Calculated properties

| Compound | Symmetry | Theory | Surface energy of the most stable facet and termination [J m⁻²] | Work function Φ for the most stable facet and termination [eV] |
|---|---|---|---|---|
| Pt4CuAl | P21/m | r2SCAN meta-GGA | 1.23 | 5.52 |